First-principles data

RhPtSe4 (P2/m); r2SCAN+rVV10; electron occupation of the 5d subshell per platinum atom 8.4; normalized first moment of the occupied Pt 5d projected density of states about EF -3.94 eV; electron occupation of the 4d subshell per rhodium atom 7.9; normalized first moment of the occupied Rh 4d projected density of states about EF -2.56 eV; electron occupation of the 4p subshell per selenium atom 4.2; normalized first moment of the occupied Se 4p projected density of states about EF -3.45 eV
ScKGeS4 (P21/m); r2SCAN+rVV10; electron occupation of the 3p subshell per sulfur atom 4.7; centroid of the occupied S 3p PDOS (E_VBM = 0) -2.26 eV
C8H16CaO9P2 (C2/c); r2SCAN+rVV10; electron occupation of the 2p subshell per oxygen atom 5.1; centroid of the occupied O 2p PDOS (E_VBM = 0) -3.62 eV
Sr2RbSbCl8 (P2/m); r2SCAN+rVV10; electron occupation of the 4p subshell per rubidium atom 6.0; centroid of the occupied Rb 4p PDOS (E_VBM = 0) -8.82 eV; electron occupation of the 5s subshell per antimony atom 2.0; centroid of the occupied Sb 5s PDOS (E_VBM = 0) -6.99 eV; electron occupation of the 5p subshell per antimony atom 1.9; electron occupation of the 3p subshell per chlorine atom 5.7
Li2MoO3(TeO3) (P21/c); r²SCAN; electron occupation of the 2p subshell per oxygen atom 4.9; centroid of the occupied O 2p PDOS (E_VBM = 0) -2.47 eV
AuAg2Ca8 (C2/m); r²SCAN; electron occupation of the 4d subshell per silver atom 9.9; normalized first moment of the occupied Ag 4d projected density of states about EF -5.07 eV; electron occupation of the 5d subshell per gold atom 9.9; normalized first moment of the occupied Au 5d projected density of states about EF -4.99 eV
GaAuPd3 (P-1); r²SCAN; electron occupation of the 4d subshell per palladium atom 9.4; normalized first moment of the occupied Pd 4d projected density of states about EF -2.67 eV; electron occupation of the 5d subshell per gold atom 9.7; normalized first moment of the occupied Au 5d projected density of states about EF -4.34 eV; electron occupation of the 4s subshell per gallium atom 1.2; normalized first moment of the occupied Ga 4s projected density of states about EF -7.13 eV
MoV3Ta2 (R-3m); r²SCAN; electron occupation of the 5d subshell per tantalum atom 3.9; normalized first moment of the occupied Ta 5d projected density of states about EF -1.64 eV; electron occupation of the 3d subshell per vanadium atom 3.9; normalized first moment of the occupied V 3d projected density of states about EF -1.43 eV; electron occupation of the 4d subshell per molybdenum atom 5.4; normalized first moment of the occupied Mo 4d projected density of states about EF -2.25 eV
NaCaP3O9 (P-1); r²SCAN; electron occupation of the 3p subshell per phosphorus atom 1.1; centroid of the occupied P 3p PDOS (E_VBM = 0) -5.46 eV; electron occupation of the 2p subshell per oxygen atom 5.1; centroid of the occupied O 2p PDOS (E_VBM = 0) -2.63 eV
PtNiGe2 (Pmn21); r²SCAN; electron occupation of the 3d subshell per nickel atom 8.9; normalized first moment of the occupied Ni 3d projected density of states about EF -2.31 eV; electron occupation of the 5d subshell per platinum atom 8.9; normalized first moment of the occupied Pt 5d projected density of states about EF -4.63 eV; electron occupation of the 4s subshell per germanium atom 1.5; normalized first moment of the occupied Ge 4s projected density of states about EF -9.33 eV
PdAcNaO3 (Immm); r²SCAN; electron occupation of the 4d subshell per palladium atom 8.6; centroid of the occupied Pd 4d PDOS (E_VBM = 0) -2.51 eV; electron occupation of the 6d subshell per actinium atom 1.1; centroid of the occupied Ac 6d PDOS (E_VBM = 0) -3.28 eV; electron occupation of the 5f subshell per actinium atom 0.5; centroid of the occupied Ac 5f PDOS (E_VBM = 0) -2.57 eV
Ti2AgS4 (C2/m); r²SCAN; electron occupation of the 4d subshell per silver atom 9.8; normalized first moment of the occupied Ag 4d projected density of states about EF -4.34 eV; electron occupation of the 3d subshell per titanium atom 2.7; normalized first moment of the occupied Ti 3d projected density of states about EF -3.55 eV; electron occupation of the 3p subshell per sulfur atom 4.7; normalized first moment of the occupied S 3p projected density of states about EF -3.98 eV